1. bcc iron, substitutional Pt dopant: PBEsol (remark: the same calculation in RPBE missed its lab check) principal value of the isotropic elastic dipole tensor, P (positive = expansive) 10.6 eV
2. zinc-blende indium phosphide (space group No. 216), Ru-for-In substitution, ground-state configuration in each charge state: HSE06 isotropic elastic dipole in charge state +1 with the Fermi level at the VBM (positive for lattice expansion) -7.0 eV
3. zinc-blende aluminum arsenide (space group No. 216), interstitial Ag atom, at the lowest point of the migration energy curve: HSE06 (remark: a rival form or path lies close; not checked against measurements) isotropic elastic dipole in charge state +1 with the Fermi level at the VBM (positive for lattice expansion) 6.4 eV
4. rock-salt magnesium oxide, interstitial H atom adjacent to a Sc-for-Mg substitution, ground-state configuration in each charge state: DD-r2SCAN (remark: not checked against measurements) one third of the trace of the isotropic elastic dipole tensor, Tr(P)/3, in the 0 charge state (positive if the defect expands the lattice) 12.7 eV
5. zinc-blende gallium arsenide, Na-for-Ga substitution, ground-state configuration in each charge state: DD-r2SCAN isotropic elastic dipole in charge state -2 with the Fermi level at the VBM (positive for lattice expansion) 6.7 eV
6. zinc-blende gallium phosphide (space group No. 216), interstitial Be atom, at the lowest point of the migration energy curve: r²SCAN (remark: not checked against measurements) isotropic elastic dipole in charge state +2 with the Fermi level at the VBM (positive for lattice expansion) 5.3 eV
7. fcc nickel, monovacancy adjacent to a substitutional Co dopant, at the lowest point of the migration energy curve: RPBE (remark: a rival form or path lies close; this method missed its lab check) principal value of the isotropic elastic dipole tensor, P (positive = expansive) -4.4 eV
8. diamond-cubic Ge (space group Fd-3m), Nb on Ge's site, in its lowest form at each charge: DD-r2SCAN isotropic elastic dipole in charge state -1 with the Fermi level at the VBM (positive for lattice expansion) 4.9 eV